First-principles data

low-density a-InGaZnO4 (ρ = 5.24 g/cm³), In atom (neighbours O at 2.08, 2.09, 2.12 and 2.23 Å; H at 1.84 Å; nearest metal Zn at 2.92 Å; 1.84 Å from the defect) at interstitial H (charge -1; as H on metal; nearest metals In at 1.8 Å, In at 1.9 Å, Zn at 2.8 Å, Zn at 3.0 Å and Zn at 3.3 Å) by LAK on r²SCAN geometries (remark: such values missed their lab check, which had only other elements; a learned potential made the glass; usually not the lowest form at this charge; includes a lasting rearrangement of the glass) -> ¹¹⁵In C_Q 212 MHz, asymmetry parameter η of the electric field gradient tensor 0.87